| formula | case | method | remark | result |
|---|---|---|---|---|
| gas-phase reaction PI3 → PI2 + I | - | ωB97M-V//PBE0-D3(BJ) | - | bond strength as the dissociation enthalpy at T = 298 K 171.6 kJ/mol; ΔG_rxn at 298 K and 1 bar 130 kJ/mol; ΔG_rxn at 500 K and 1 bar 101 kJ/mol; ΔG_rxn at 700 K and 1 bar 72 kJ/mol |
| adsorbate-free Ir(111) | Zr atom (bonded to 3 N and 5 C) of intact adsorbed ZrCp(NMe2)3, θ = 0.98 nm⁻² | RPBE ΔSCF on r²SCAN+rVV10 geometries | not checked against measurements; at best metastable, as a reacted form is lower; less sure for a transition metal in a compound | core-level Zr 3d5/2 binding-energy shift (relative to Zr bonded to 3 N and 5 C in gaseous ZrCp(NMe2)3, after adding the adsorbate-free surface's work function) 0.61 eV |
| low-density amorphous structure of InGaZnO₄ at 5.53 grams per cubic centimetre | Ga atom (neighbours O at 1.83, 1.92 and 1.92 Å; H at 1.53 Å; nearest metal Ga at 2.73 Å; 1.53 Å from the defect) at interstitial H (charge -1; as H on metal; nearest metals Ga at 1.5 Å, Ga at 2.5 Å, Zn at 2.8 Å, Ga at 3.3 Å and Ga at 3.4 Å) | DFT-r2SCAN | such values missed their lab check; a learned potential made the glass; usually not the lowest form at this charge; includes a lasting rearrangement of the glass | ⁷¹Ga NMR quadrupolar coupling parameter C_Q 29.3 MHz; electric-field-gradient (EFG) asymmetry η 0.86 |
| N migration at Ru(0001) (toward the bulk) | weakest-bound of 6 N adatoms per supercell (10.5 atoms/nm²), from its preferred subsurface site in the top 2.15 Å to its preferred site 2.15 to 4.3 Å below the surface, others still adsorbed | RPBE + harmonic transition-state theory on rescaled rev-vdW-DF2 geometries and vibrations | not checked against measurements | log₁₀(k/s⁻¹) at 200 °C -3.6; log₁₀(k/s⁻¹) at 300 °C -0.7; log₁₀(k/s⁻¹) at 400 °C 1.4 |
| gaseous C2H3 | name: vinyl radical | ωB97M-V//ωB97X-D3(BJ) | - | adiabatic ionization energy (AIE) 8.45 eV; EA_adiab 0.70 eV |
| amorphous In-Ga-Zn-O (In:Ga:Zn = 10:1:1) | In atom (bonded to 5 O; 3.62 Å from the defect) at an O vacancy holding one H (charge -1; as H on metal; the missing O was bonded to 2 In and 1 Ga; nearest metals Ga at 2.0 Å, In at 2.7 Å, In at 3.0 Å, In at 3.1 Å and In at 3.4 Å) | LAK on r²SCAN geometries | such values missed their lab check, which had only other elements; a learned potential made the glass; it may ionize in a larger cell; metals trap two of the electrons, and in HSE06 such forms are almost never as stable as charge +1; includes a lasting rearrangement of the glass | indium-115 quadrupolar coupling C_Q 156 MHz |
| adsorbate-free Rh(111) | Cl atom (bonded to 3 Rh of the surface) of the adsorbed product of the step HfCl4 → HfCl3* + Cl*, θ = 1.01 nm⁻² | RPBE ΔSCF on r²SCAN+rVV10 geometries | not checked against measurements; the product may have lower forms | Cl 2p3/2 CLS vs. Hf-bonded Cl in gas-phase HfCl₄ (WF of the adsorbate-free surface added) -2.44 eV |
| gaseous AlCl2(NC4H8) | name: dichloro(pyrrolidino)aluminium | binary-encounter-Bethe (BEB) theory on Hartree-Fock orbitals with an ωB97M-V threshold | not checked against measurements | Maxwell-averaged electron ionisation rate coefficient ⟨σv⟩ at Te = 2 eV 4.1e-16 m³/s; Maxwell-averaged electron ionisation rate coefficient ⟨σv⟩ at Te = 3 eV 3.5e-15 m³/s; Maxwell-averaged electron ionisation rate coefficient ⟨σv⟩ at Te = 5 eV 2.4e-14 m³/s; Maxwell-averaged electron ionisation rate coefficient ⟨σv⟩ at Te = 10 eV 1.3e-13 m³/s |